Formula & Case & Theory & Surface energy [J/m²] \\
\hline
scheelite ScVO$_{4}$ & (001) face & r2SCAN & 0.70 \\
pyrochlore In$_{2}$Ge$_{2}$O$_{7}$ & (110) face & r2SCAN & 1.31 \\